Simulation summary

* AuAgS (Cmcm): MS2 (remark: doubtful: it includes the strain energy of another functional's geometry) E_f 0.17 eV atom⁻¹
* Ga3SbSeTe5 (Cm): PET-OMat-S (machine-learned potential) E_f -0.20 eV atom⁻¹
* CrVCN (R3m): AM05 (remark: doubtful: it includes the strain energy of another functional's geometry) E_f -0.58 eV atom⁻¹
* InAgNCl (R3m): optB88-vdW E_f -0.24 eV atom⁻¹
* VNb2KO8 (Pmmn): PBE+U E_f -2.77 eV atom⁻¹
* InTi (P4/mmm): MS2 E_f -0.26 eV atom⁻¹
* AlGaIn2O6 (R3): SevenNet-l3i5 (machine-learned potential) E_f -1.95 eV atom⁻¹
* Ga6P5As (P3m1): GGA-PBEsol E_f -0.39 eV atom⁻¹